Formula	Case	Functional	Remark	E_B(Zr 3d5/2) (adsorbate-free surface E_vac = 0, calibrated to one experimental line) [eV]
bare monoclinic-phase ZrO2 (-111) substrate	surface Zr atom (bonded to 6 O, and to N of the adsorbate; 0.9 Å below the adsorbate-free surface's top heavy atom; one of 2 alike) beside intact adsorbed Sn(NMe2)4, adsorbate coverage of 0.75 per nm²	HSE06 ΔSCF on r²SCAN+rVV10 geometries	its lab check passed, but had no case like this; its calibration, in a metal, may not carry over; less sure, as electrons probably drifted into a level that the hole pulls down; less sure for a transition metal in a compound	186.53